Computed values

PBEsol gives β-BeO (+3% uniaxial strain along [100]) a theoretical lowest direct band-gap energy E_dir of 6.983 eV. In the lab, unstrained BeO (P63mc) shows a band gap of 10.5 eV.
r2SCAN gives MgO (space group Fm-3m) (+3% shear strain between [001] and [110]) a theoretical lowest direct band-gap energy E_dir of 5.560 eV. As measured, unstrained MgO (rock-salt, Fm-3m) has a band gap of 7.8 eV (approximate).
HSE06 gives InGa6P7 (space group R3m) (-1% biaxial strain in the (0001) plane) a theoretical lowest direct band-gap energy E_dir of 2.133 eV, an energy relative to the unstrained structure of 2.584 meV/atom and an average in-plane stress (tensile positive) of -1.990 GPa.
M06-SX gives tetragonal ZnCN2 (space group I-4m2) a theoretical lowest direct band-gap energy E_dir of 4.950 eV.
HSE06 predicts that rhombohedral Mg4KSb3 (space group R-3m) (+3% biaxial strain in the (0001) plane, other dimensions held) has a theoretical lowest direct band-gap energy E_dir of 1.093 eV, an energy relative to the unstrained structure of 14.90 meV/atom and an average in-plane stress (tensile positive) of 2.431 GPa.
HISS+SOC gives trigonal InCu2LaO4 (space group P-3m1) (+3% biaxial strain in the (0001) plane) a theoretical lowest direct band-gap energy E_dir of 2.903 eV, an energy relative to the unstrained structure of 15.70 meV/atom and an average in-plane stress (tensile positive) of 5.136 GPa.
LDA predicts that orthorhombic PbSrSb2O4Cl2 (space group Amm2) has a theoretical lowest direct band-gap energy E_dir of 2.823 eV.
HISS gives AgCuZnSnTe4 (space group I-4) (on the lattice of AgCuZnGeTe4) a theoretical lowest direct band-gap energy E_dir of 0.790 eV.
GFN1-xTB (tight binding) gives AlB4N5 (space group Imm2) a theoretical lowest direct band-gap energy E_dir of 2.954 eV.
HISS+SOC predicts that Pb5Se4Te (space group R-3m) (+2% biaxial strain in the (0001) plane) (remark: doubtful: the gap is so narrow that the bands may be crossed or inverted) has a theoretical lowest direct band-gap energy E_dir of 0.298 eV.
M05 predicts that InAl2P3 (space group Imm2) (+2.4% biaxial strain in the (001) plane) has a theoretical lowest direct band-gap energy E_dir of 3.498 eV.
HSE06+D3(BJ) gives triclinic NSe2O (space group P-1) a theoretical lowest direct band-gap energy E_dir of 2.101 eV.